First-principles data

[r²SCAN] TaN (P-6m2, No. 187), cleavage along a (10-10) plane doped with Si at N sites, WC prototype, Si coverage 2.95 nm⁻², i.e. 1 Si per 4 primitive in-plane cells, charge-neutral supercell, cut through an interplanar gap of 1.70 Å, one face N-terminated and the other Ta-terminated (remark: r2SCAN probably overstates the clean faces' magnetism; the guest affects this cut only indirectly): rigid decohesion energy at an opening of 2.2 Å = 5.954 J/m^2, energy per unit area to pull the two halves far apart without relaxation = 6.199 J/m^2